Calculated properties

With PBE, we obtain for klockmannite CuSe (P63/mmc) (+3% biaxial strain in the (0001) plane, other dimensions held) an average nearest-neighbor distance ⟨dNN⟩ of 2.442 Å, a shortest Se nearest-neighbour distance of 2.398 Å and a longest Se–X distance (X = first-shell neighbor) of 2.516 Å.
Calculations on orthorhombic tridymite (silica) (C2221) (+2% (001) biaxial strain, out-of-plane dimension fixed) with PBE yield an average nearest-neighbor distance ⟨dNN⟩ of 1.621 Å, a shortest Si nearest-neighbour distance of 1.615 Å and a longest Si–X distance (X = first-shell neighbor) of 1.626 Å.